| formula | symmetry | system | method | remark | result |
|---|---|---|---|---|---|
| FePt6Cu | I4/mmm, no. 139 | - | DFT (r2SCAN) | - | density of electronic states g(E) within roughly 0.4 eV on either side of the Fermi level 0.868 states/eV per atom; largest local magnetic moment (spin contribution) 3.472 μ_B |
| Ba3Tl2O6 | I4/mmm | - | DFT-PBEsol | - | density of electronic states g(E) within roughly 0.4 eV on either side of the Fermi level 0.079 states/eV per atom |
| Ca2ScPt7P3 | I-4m2, no. 119 | - | SG4 | - | density of electronic states g(E) within roughly 0.4 eV on either side of the Fermi level 0.305 states/eV per atom |
| NaPdAu3C6N6 | P312 | at 16 GPa | OFR2 | doubtful: the average over energy may be far from the value at the Fermi level itself, and can even change the other way | density of electronic states g(E) within roughly 0.4 eV on either side of the Fermi level 0.334 states/eV per atom |
| Au4SnGeSb2 | Cmmm | - | DFT-PBEsol | - | density of electronic states g(E) within roughly 0.4 eV on either side of the Fermi level 0.422 states/eV per atom |
| WTiCrC3 | P3m1 | - | hybrid DFT (HSE06) | - | density of electronic states g(E) within roughly 0.4 eV on either side of the Fermi level 0.336 states/eV per atom; spin polarisation of the electronic states near the Fermi level 18.35 %; largest local magnetic moment (spin contribution) 0.344 μ_B |
| Ir2Rh4Al3Cd3 | Pmmm | - | DFT (r2SCAN) | - | density of electronic states g(E) within roughly 0.4 eV on either side of the Fermi level 0.350 states/eV per atom |
| Co8Fe4AlSi3 | Pm-3m, no. 221 | biaxially strained by +3% in the (001) plane, cell otherwise fixed | DFT-PBEsol | - | density of electronic states g(E) within roughly 0.4 eV on either side of the Fermi level 0.989 states/eV per atom; spin polarisation of the electronic states near the Fermi level -61.84 %; largest local magnetic moment (spin contribution) 2.790 μ_B; E_strain 26.16 meV per atom; ⟨σ∥⟩ (tension positive) 12.51 GPa |
| TaVAl6 | Cmmm | - | vdW-DF-cx | - | density of electronic states g(E) within roughly 0.4 eV on either side of the Fermi level 0.239 states/eV per atom |
| La2Ga4Si4ON | P4/mmm, no. 123 | - | MS1 | - | density of electronic states g(E) within roughly 0.4 eV on either side of the Fermi level 0.425 states/eV per atom |
| Fe10CoPt | P-1, no. 2 | - | DFT (LDA) | - | density of electronic states g(E) within roughly 0.4 eV on either side of the Fermi level 0.775 states/eV per atom; spin polarisation of the electronic states near the Fermi level -16.61 %; largest local magnetic moment (spin contribution) 2.647 μ_B |
| CGe13Si2 | P3m1 | - | DFT (r2SCAN) | - | density of electronic states g(E) within roughly 0.4 eV on either side of the Fermi level 0.057 states/eV per atom |
| Pt5PdCo6 | Immm, no. 71 | +1.6% (001) biaxial strain | DFT (r2SCAN) | - | density of electronic states g(E) within roughly 0.4 eV on either side of the Fermi level 0.813 states/eV per atom; spin polarisation of the electronic states near the Fermi level -61.81 %; largest local magnetic moment (spin contribution) 2.207 μ_B; ⟨σ∥⟩ (tension positive) 1.392 GPa |
| Y2Ni8SiGe | Immm, no. 71 | +2% (001) biaxial strain | DFT-PBEsol | - | density of electronic states g(E) within roughly 0.4 eV on either side of the Fermi level 0.654 states/eV per atom; E_strain 9.533 meV per atom; ⟨σ∥⟩ (tension positive) 5.514 GPa |
| CrPt6Cu | I4/mmm, no. 139 | - | DFT (LDA) | - | density of electronic states g(E) within roughly 0.4 eV on either side of the Fermi level 1.069 states/eV per atom; spin polarisation of the electronic states near the Fermi level 19.67 %; largest local magnetic moment (spin contribution) 2.233 μ_B |
| Cu4PbSiS4Se2 | Cm, no. 8 | - | r2SCAN+SOC | - | density of electronic states g(E) within roughly 0.4 eV on either side of the Fermi level 0.315 states/eV per atom |
| MnRuZnGa | F-43m, no. 216 | ↑↑↓↓ | optB86b-vdW | - | density of electronic states g(E) within roughly 0.4 eV on either side of the Fermi level 0.757 states/eV per atom; largest local magnetic moment (spin contribution) 2.785 μ_B; ΔE vs. the calculation with initially parallel spins 203.3 meV per Mn atom |
| HfTa2W8 | C2/m | -0.75% uniaxial strain along [001] | DFT (r2SCAN) | - | density of electronic states g(E) within roughly 0.4 eV on either side of the Fermi level 0.504 states/eV per atom; E_strain 0.864 meV per atom; longitudinal stress in uniaxial tension (+) or compression (−) -2.116 GPa |
| Ta2Co9Ni | P4/mmm | - | DFT (r2SCAN) | - | density of electronic states g(E) within roughly 0.4 eV on either side of the Fermi level 0.701 states/eV per atom; spin polarisation of the electronic states near the Fermi level -72.49 %; G_VRH 105.0 GPa; polycrystalline Young's modulus (Hill) 272.5 GPa; C11 316.9 GPa; C12 196.1 GPa |
| T′-type La3Ni2O6 | - | -2.4% (001) biaxial strain | DFT (r2SCAN) | - | density of electronic states g(E) within roughly 0.4 eV on either side of the Fermi level 0.170 states/eV per atom; E_strain 18.96 meV per atom; ⟨σ∥⟩ (tension positive) -9.276 GPa |
| Ca2RuAu3O6 | C2/m, no. 12 | - | DFT (r2SCAN) | - | density of electronic states g(E) within roughly 0.4 eV on either side of the Fermi level 0.254 states/eV per atom; spin polarisation of the electronic states near the Fermi level -11.71 %; largest local magnetic moment (spin contribution) 1.987 μ_B |
| KBaMo6S6 | P-6, no. 174 | - | DFT-PBEsol | - | density of electronic states g(E) within roughly 0.4 eV on either side of the Fermi level 0.408 states/eV per atom |
| KCoF3 | P4/mmm, no. 123 | uniaxial strain ε = +1.5% along [001] | DFT (r2SCAN) | doubtful | density of electronic states g(E) within roughly 0.4 eV on either side of the Fermi level 0.689 states/eV per atom; E_strain 0.758 meV per atom |
| TaNi3AlGa | Pmmm, no. 47 | - | SG4 | - | density of electronic states g(E) within roughly 0.4 eV on either side of the Fermi level 0.676 states/eV per atom |
| Ag2CuInS4 | Fmm2 | - | DFT-PBEsol | - | density of electronic states g(E) within roughly 0.4 eV on either side of the Fermi level 0.596 states/eV per atom; energy relative to the ordered I-4 structure -1.080 meV per atom |
| Sn4S6SeTe | P3m1, no. 156 | constrained to the Zr4S6SeTe lattice | vdW-DF-cx | - | density of electronic states g(E) within roughly 0.4 eV on either side of the Fermi level 0.171 states/eV per atom |
| La2Rh2SiGeN2 | Imma, no. 74 | P = 7.5 GPa | BEEF-vdW | - | density of electronic states g(E) within roughly 0.4 eV on either side of the Fermi level 0.369 states/eV per atom |
| NbCo | Pnma, no. 62 | - | HISS | - | density of electronic states g(E) within roughly 0.4 eV on either side of the Fermi level 0.616 states/eV per atom |
| Ge9C7 | P3m1, no. 156 | - | rev-vdW-DF2 | - | density of electronic states g(E) within roughly 0.4 eV on either side of the Fermi level 0.248 states/eV per atom |
| In4HgSe3 | P2/c | on the lattice of In4HgTe3 | SG4 | - | density of electronic states g(E) within roughly 0.4 eV on either side of the Fermi level 0.359 states/eV per atom |
| W2V2STe7 | P3m1, no. 156 | +2% (0001) biaxial strain | r2SCAN+rVV10 | - | density of electronic states g(E) within roughly 0.4 eV on either side of the Fermi level 0.238 states/eV per atom; spin polarisation of the electronic states near the Fermi level 26.22 %; largest local magnetic moment (spin contribution) 1.269 μ_B; E_strain 8.730 meV per atom; ⟨σ∥⟩ (tension positive) 2.751 GPa |
| WMoRuCo5 | C2, no. 5 | uniaxial strain ε = -2.4% along [010] | DFT (r2SCAN) | - | density of electronic states g(E) within roughly 0.4 eV on either side of the Fermi level 0.843 states/eV per atom; E_strain 9.363 meV per atom; longitudinal stress in uniaxial tension (+) or compression (−) -10.75 GPa |